Computed values

Calculations on Nb5Pd4P4 [No. 87] with r²SCAN yield a median phonon energy weighted by contribution to the resistivity at 77 K of 14 meV.